Calculated properties

| crystal | symmetry | case | functional | remark | result |
|---|---|---|---|---|---|
| RePdAgIn | F4̄3m, #216 | - | GGA-PBE | - | theoretical energy gap 0.0 eV |
| TaNbSe₅ | P2/m, #10 | - | SevenNet-l3i5 (machine-learned potential) | - | V/N 29 Å³/atom |
| LiLaCdP2 | Pmmm | at 10 GPa | DFT-LDA | - | theoretical energy gap 0.0 eV |
| Pd₆GeSi₂ | P6̄, #174 | ε_[0001] = +2%, uniaxial | r2SCAN meta-GGA | doubtful: the k-mesh, or the interpolation on it, may be too coarse | near-Fermi-level density of states (DOS, window half-width ≈ 0.2 eV) 0.207 states/eV per atom |
| Ni₂GeSi | P2₁/m, #11 | - | r2SCAN meta-GGA | - | near-Fermi-level density of states (DOS, window half-width ≈ 0.4 eV) 0.265 states/eV per atom |
| Bi2Se2Te | - | sheet, -0.8% biaxial strain in its plane | r2SCAN meta-GGA | - | VBM depth below vacuum 6.1 eV |
| CoAg2Al5 | P-3m1 | +1.6% uniaxial strain along [0001] | MS2 | - | near-Fermi-level density of states (DOS, window half-width ≈ 0.2 eV) 0.377 states/eV per atom; spin polarization P close to the Fermi level -16.10 %; max. atomic spin moment m_s 1.137 μB |
| K₂TeO₃ | P3̄, #147 | (0001) in-plane biaxial strain of -4.5% | HSE06@PBE | - | theoretical direct band gap 4.903 eV |